compound & symmetry & case & method & result \\
\hline
Ir2 Ru1 & Immm & - & r²SCAN+SOC & density of states within about 0.2 eV of the Fermi level 0.845 states/eV per atom; mean Fermi velocity 5.783 10⁵ m/s \\
Hf1 N1 S1 Ti1 & P6$_{3}$mc & - & rev-vdW-DF2 & density of states within about 0.2 eV of the Fermi level 0.444 states/eV per atom \\
zincblende CuO & - & under uniaxial strain of +1.2% in the [110] direction & LDA & density of states within about 0.2 eV of the Fermi level 1.115 states/eV per atom; mean Fermi velocity 2.928 10⁵ m/s; energy relative to the unstrained cell 0.224 meV/atom; uniaxial stress, positive in tension 0.627 GPa \\
Cu3 Ir4 & R3 & - & optB88-vdW & density of states within about 0.2 eV of the Fermi level 1.000 states/eV per atom \\
ordered TiS$_{0.5}$Se$_{1.5}$ & Pm & under uniaxial strain of +1.5% in the [100] direction & LDA & density of states within about 0.2 eV of the Fermi level 0.272 states/eV per atom \\
Cu2 W1 & P6/mmm & - & r2SCAN & density of states within about 0.2 eV of the Fermi level 0.866 states/eV per atom; mean Fermi velocity 2.852 10⁵ m/s; Drude plasma energy (mean over directions) 4.583 eV; Drude plasma energy (in the basal plane) 3.673 eV; Drude plasma energy (along c) 6.003 eV; resistivity times mean free path, ρλ (mean over directions) 10.49 10⁻¹⁶ Ω m² \\
Au1 Cu2 S4 Sb1 & I$\bar{4}$2m & - & PBEsol+D3(BJ) & density of states within about 0.2 eV of the Fermi level 0.150 states/eV per atom \\
Co1 In1 Pt2 & P4/mmm & at the lattice parameters of Pt$_{2}$AuIn & HSE06 & density of states within about 0.2 eV of the Fermi level 0.348 states/eV per atom; spin polarisation near the Fermi level -39.00 %; largest spin moment on one atom 2.156 μB \\
Pt1 Rh7 & Fm$\bar{3}$m & - & MS2 & density of states within about 0.2 eV of the Fermi level 1.285 states/eV per atom \\
Cu1 Ge1 Ti1 Zn1 & Pmmm & - & optB88-vdW & density of states within about 0.2 eV of the Fermi level 0.389 states/eV per atom; mean Fermi velocity 5.139 10⁵ m/s \\
TaMoIr2 & I-4m2 & on the lattice of TaFeIr2 & MS-B86bl & density of states within about 0.2 eV of the Fermi level 0.760 states/eV per atom; mean Fermi velocity 4.517 10⁵ m/s \\
P2 V1 & C2/m & under uniaxial strain of -0.8% in the [001] direction & r²SCAN+D3(BJ) & density of states within about 0.2 eV of the Fermi level 0.125 states/eV per atom; energy relative to the unstrained cell 0.885 meV/atom; uniaxial stress, positive in tension -2.729 GPa \\